Simulation summary

## a-InGaZnO (In:Ga:Zn = 2:1:2), O atom (of those within 4 Å) whose 1s level changes most at an O vacancy (charge +2)
LAK with a full core hole on r2SCAN geometries results
remark: such values missed their lab check; a learned potential made the glass; some sites include a lasting rearrangement of the glass
1-standard-deviation spread in the center of gravity of the O K-edge absorption spectrum over 31 sites: 0.23 eV
center of gravity of the O K-edge absorption between 528 and 548 eV, averaged over the 3 sites with 2 In and 1 Ga nearest neighbors (1 eV broadening, calibrated against the experimental ZnO peak): 538.50 eV
centre of gravity of the oxygen K-edge absorption spectrum over 528–548 eV, with 1 eV broadening and calibration to the measured peak of ZnO, averaged across the 5 sites with 2 In, 1 Ga and 1 Zn as bonded neighbours: 538.30 eV
center of gravity of the O K-edge absorption between 528 and 548 eV, averaged over the 3 sites with 2 In and 2 Zn nearest neighbors (1 eV broadening, calibrated against the experimental ZnO peak): 538.24 eV
center of gravity of the O K-edge absorption between 528 and 548 eV, averaged over the 3 sites with 3 In and 1 Zn nearest neighbors (1 eV broadening, calibrated against the experimental ZnO peak): 538.38 eV
centre of gravity of the oxygen K-edge absorption spectrum over 528–548 eV, with 1 eV broadening and calibration to the measured peak of ZnO, averaged across the 4 sites with 1 In, 1 Ga and 1 Zn as bonded neighbours: 538.44 eV